Q: What does PBEsol+SOC give for MnAl12 in Im-3?
A: The density of states within about 0.4 eV of the Fermi level is 0.297 states/eV per atom.